Simulation summary

- fcc cobalt, (001) surface, d_slab = 15.7 Å: EAM (force field) E_surf 2.5 J/m^2; vs lab value: Co (Fm-3m): mean surface energy = 2.282 J/m² (high temperature, near melting point)
- HfTaN2 (Amm2, no. 38), neutral N monovacancy (VN) (site 1 of 2), cell size N_atoms = 36: DFT-PBEsol average nearest-neighbor outward relaxation at the defect site -0.002 angstrom, maximum host-atom displacement 0.048 angstrom
- gamma-lithium aluminate, (001) surface, d_slab = 4.7 Å: PBE+D3 (remark: doubtful: it includes the strain energy of another functional's geometry) E_surf 1.9 J/m^2
- Pb3CdTe4 (R-3m, no. 166): DFT-PBEsol lattice parameter along the a axis 4.480 angstrom, lattice parameter c 43.73 angstrom